Relaxed structures from a DFT study of Ga on As's site next to O on As's site in GaAs (F-43m)

They can include metastable forms, forms that only their symmetry keeps from distorting, and reference structures, such as a clean host or a free molecule. Many lattices were held, and may come from another functional. Learned potentials proposed many of the starting structures, and made any amorphous part.

A supercell with the defect (106 As, 109 Ga and 1 O atoms, charge -1), relaxed in r2SCAN:
216
Lattice="0 0 -17.0037 17.0042 0 0 0 -17.0043 0" pbc="T T T"
Ga 2.825 -8.517 -16.994
Ga 14.196 -8.475 -16.985
Ga 5.743 -5.713 -16.995
Ga 11.357 -5.641 -16.983
As 9.91 -12.645 -15.692
As 7.188 -9.926 -15.699
As 1.415 -15.579 -15.589
As 7.089 -15.587 -15.582
As 12.742 -15.571 -15.598
As 4.262 -12.746 -15.594
As 15.575 -12.743 -15.595
As 1.407 -9.919 -15.574
As 12.742 -9.873 -15.599
As 4.264 -7.091 -15.598
As 9.956 -7.095 -15.6
As 15.607 -7.07 -15.57
As 1.426 -4.251 -15.585
As 7.095 -4.244 -15.58
As 12.768 -4.231 -15.572
As 4.254 -1.416 -15.586
As 9.921 -1.414 -15.586
As 15.588 -1.407 -15.586
Ga 2.833 -17.001 -14.173
Ga 8.503 -16.999 -14.171
Ga 14.166 -16.989 -14.174
Ga 5.668 -14.165 -14.172
Ga 16.998 -14.163 -14.175
Ga 11.33 -14.1 -14.239
Ga 2.844 -11.335 -14.175
Ga 8.498 -11.331 -14.185
Ga 14.151 -11.331 -14.189
Ga 0.005 -8.502 -14.157
Ga 5.733 -8.508 -14.242
Ga 2.85 -5.675 -14.172
Ga 8.504 -5.685 -14.186
Ga 14.18 -5.658 -14.16
Ga 0.006 -2.83 -14.17
Ga 5.672 -2.835 -14.167
Ga 11.337 -2.826 -14.164
Ga 11.355 -8.475 -14.144
As 4.25 -15.585 -12.756
As 15.586 -15.581 -12.754
As 9.926 -15.547 -12.795
As 1.415 -12.748 -12.758
As 7.088 -12.748 -12.758
As 12.746 -12.743 -12.765
As 4.291 -9.914 -12.789
As 9.921 -9.915 -12.759
As 15.577 -9.917 -12.763
As 7.095 -7.096 -12.763
As 4.256 -4.254 -12.751
As 9.925 -4.262 -12.764
As 1.42 -1.415 -12.752
As 7.09 -1.416 -12.759
As 12.754 -1.407 -12.752
As 1.428 -7.086 -12.748
As 12.771 -7.069 -12.733
As 15.595 -4.245 -12.745
Ga 11.334 -16.98 -11.352
Ga 8.504 -2.838 -11.352
Ga 0 -17.001 -11.336
Ga 2.832 -14.165 -11.338
Ga 8.507 -14.167 -11.345
Ga 14.165 -14.163 -11.342
Ga 5.675 -11.33 -11.334
Ga 11.333 -11.33 -11.337
Ga 17 -11.332 -11.341
Ga 2.859 -8.507 -11.343
Ga 8.507 -8.508 -11.328
Ga 14.183 -8.502 -11.331
Ga 0.008 -5.67 -11.328
Ga 5.672 -5.682 -11.337
Ga 11.336 -5.666 -11.325
Ga 2.837 -2.838 -11.335
Ga 14.17 -2.83 -11.33
Ga 5.667 -0.007 -11.346
As 1.416 -15.585 -9.92
As 7.088 -15.6 -9.94
As 12.751 -15.579 -9.921
As 4.249 -12.75 -9.923
As 9.918 -12.751 -9.922
As 15.582 -12.748 -9.921
As 1.414 -9.918 -9.922
As 7.088 -9.919 -9.91
As 12.766 -9.919 -9.929
As 4.264 -7.098 -9.91
As 9.922 -7.084 -9.916
As 15.592 -7.086 -9.908
As 1.422 -4.254 -9.914
As 12.755 -4.251 -9.91
As 7.09 -4.246 -9.935
As 4.251 -1.419 -9.921
As 9.927 -1.424 -9.932
As 15.588 -1.415 -9.916
Ga 14.167 -17.001 -8.503
Ga 5.673 -14.186 -8.522
Ga 11.334 -14.162 -8.5
Ga 17.002 -14.165 -8.504
Ga 2.845 -11.32 -8.491
Ga 8.504 -11.342 -8.486
Ga 14.165 -11.335 -8.492
Ga 5.682 -8.509 -8.461
Ga 11.346 -8.517 -8.511
Ga 16.997 -8.507 -8.477
Ga 2.839 -5.681 -8.497
Ga 8.495 -5.658 -8.507
Ga 14.168 -5.675 -8.486
Ga 0.001 -2.838 -8.499
Ga 5.666 -2.846 -8.507
Ga 11.334 -2.847 -8.482
Ga 2.832 -0.003 -8.504
Ga 8.5 -0.017 -8.519
As 4.245 -15.591 -7.091
As 9.922 -15.608 -7.103
As 15.584 -15.585 -7.086
As 1.413 -12.75 -7.087
As 7.066 -12.779 -7.11
As 12.746 -12.746 -7.074
As 4.281 -9.957 -7.055
As 9.933 -9.906 -7.103
As 1.426 -7.098 -7.072
As 7.121 -7.069 -7.089
As 12.742 -7.091 -7.072
As 4.254 -4.261 -7.082
As 9.93 -4.284 -7.054
As 15.589 -4.254 -7.08
As 1.415 -1.419 -7.085
As 7.086 -1.429 -7.091
As 12.754 -1.416 -7.082
As 15.551 -9.914 -7.045
Ga 2.814 -14.186 -5.663
Ga 8.484 -14.198 -5.71
Ga 14.168 -14.165 -5.668
Ga 0.002 -11.33 -5.661
Ga 11.295 -11.34 -5.66
Ga 2.875 -8.509 -5.654
Ga -0.001 -5.682 -5.664
Ga 5.673 -5.694 -5.663
Ga 2.829 -2.847 -5.671
Ga 8.504 -2.848 -5.667
Ga 14.173 -2.835 -5.664
Ga 5.66 -0.014 -5.676
Ga 11.335 0 -5.664
Ga 16.994 -0.007 -5.669
Ga 5.759 -11.344 -5.578
Ga 8.488 -8.543 -5.641
Ga 14.099 -8.508 -5.603
Ga 11.345 -5.713 -5.593
As 7.074 -15.6 -4.262
As 4.226 -12.778 -4.27
As 9.916 -12.812 -4.265
Ga 7.068 -9.805 -4.268
As 4.245 -1.429 -4.25
As 9.919 -1.42 -4.251
As 1.396 -15.6 -4.248
As 12.758 -15.587 -4.247
As 15.582 -12.748 -4.249
As 1.426 -9.919 -4.248
As 9.929 -7.151 -4.176
As 4.247 -7.069 -4.215
As 15.577 -7.096 -4.241
As 7.087 -4.259 -4.249
As 1.401 -4.246 -4.246
As 12.76 -4.244 -4.241
As 15.581 -1.416 -4.246
As 12.641 -9.926 -4.149
Ga 8.237 -11.456 -3.099
Ga 5.626 -14.198 -2.852
Ga 14.169 -16.999 -2.833
Ga 11.331 -14.178 -2.837
Ga 16.995 -14.167 -2.829
Ga 2.85 -11.342 -2.832
Ga 14.155 -11.331 -2.839
Ga 0.008 -8.508 -2.829
Ga 5.695 -8.544 -2.848
Ga 2.829 -5.658 -2.841
Ga 8.502 -5.689 -2.834
Ga 14.154 -5.685 -2.832
Ga 5.669 -2.848 -2.832
Ga 11.334 -2.834 -2.826
Ga 16.988 -2.838 -2.832
Ga 2.817 -0.017 -2.836
Ga 8.494 -0.003 -2.842
Ga 11.198 -8.598 -2.576
As 4.234 -15.608 -1.414
As 9.916 -15.593 -1.42
As 15.545 -15.547 -1.41
As 1.414 -12.751 -1.418
As 7.071 -12.812 -1.421
As 12.649 -12.645 -1.427
As 4.233 -9.906 -1.404
As 15.581 -9.915 -1.415
As 7.16 -7.151 -1.407
As 1.42 -7.084 -1.414
As 12.741 -7.095 -1.381
As 4.282 -4.284 -1.407
As 9.921 -4.255 -1.415
As 15.576 -4.262 -1.411
As 1.404 -1.425 -1.41
As 7.085 -1.42 -1.418
As 12.754 -1.414 -1.415
O 10.221 -9.605 -1.115
Ga 11.213 -11.043 -0.123
Ga 8.76 -8.598 -0.139
Ga 16.988 -16.98 -0.002
Ga 2.837 -14.163 -0.003
Ga 8.499 -14.178 -0.006
Ga 14.102 -14.1 -0.007
Ga -0.001 -11.33 -0.003
Ga 5.676 -11.34 -0.041
Ga 0.011 -5.666 0
Ga 2.854 -2.847 -0.003
Ga 8.511 -2.834 -0.002
Ga 14.176 -2.826 0.001
Ga 5.673 0 -0.001
Ga 11.332 0 -0.004
